{"formula": "Na3VP2Cl2", "sg": "Fmm2", "xc": "r²SCAN", "calculated electronic band gap [eV]": 0.83}